Calculated properties

O on N's site in a stack of amorphous HfO2 between TiN(111) electrodes with 5.2 more O per nm², 1.1 Å inside the electrode from interface 1, at a site bonded to 6 Ti, 8.6×10¹³ per cm² | PBEsol (remark: one site in one model; the oxide holds a little charge at the Fermi level; only its sign was checked against measurements) | Δφbn (positive if EWF rises) 0.01 eV
V_O in Pt(111)/a-HfO2/Pt(111), 3.7 Å from the electrode's outer plane at interface 2, in the amorphous HfO2, at a site bonded to 4 Hf, 9.9×10¹³ per cm² | LAK (remark: one site in one model; includes another atom's leaving its site; includes a wider rearrangement of the stack; another form of the defect shifts it differently; run without spin; only its sign was checked against measurements) | Δφbn (positive if EWF rises) -1.02 eV